Calculations on Ag2ZnGeTe4 [I-42m] with MACE-MPA-0 (machine-learned potential) yield a highest zone-center phonon frequency of the computed cell of 187.5 cm⁻¹.